Simulation summary

formula & system & method & remark & +3/+1 CTL referenced to the VBM of amorphous HfO$_{2}$ [eV] & E$_{c}$ − E(+3/+1), amorphous HfO$_{2}$ [eV] & E(+1/0) − E$_{V}$, with E$_{V}$ of InAs [eV] & trap depth below the InAs conduction band edge, +1/0 transition [eV] & +1/0 CTL referenced to the VBM of amorphous HfO$_{2}$ [eV] & E$_{c}$ − E(+1/0), amorphous HfO$_{2}$ [eV] \\
\hline
missing In atom near the HfO$_{2}$/InAs(001) interface, In-terminated on the InAs side & within the InAs layer, 1.0 Å from its lower (001) face (cation-terminated) adjoining HfO$_{2}$ at interface 2, first shell 2 As + 2 O & HSE06 & one site in one model; one charge is only metastable; the defect moves or rebonds away from this site; this method missed its lab check & 2.43 & 3.12 & 0.98 & -0.73 & 3.13 & 2.43 \\